compound & space group & method & remark & result \\
\hline
Co4AlIn2Ge & Pmmm & PBEsol+SOC & doubtful: it includes the strain energy of another functional's geometry & enthalpy of mixing ΔH_mix from the Pmmm end members Co4Al3Ge and Co4In3Ge 80.07 meV atom⁻¹ \\
cobalt aluminum indium germanide (Co4Al2InGe) & Pmmm, #47 & DFT (PBEsol) & - & enthalpy of mixing ΔH_mix from the Pmmm end members Co4Al3Ge and Co4In3Ge 34.95 meV atom⁻¹; Poisson's ratio (Hill) 0.295; polycrystalline longitudinal sound velocity 6.019 km/s; polycrystalline transverse sound velocity 3.247 km/s; θ_D from elastic constants 467.9 K \\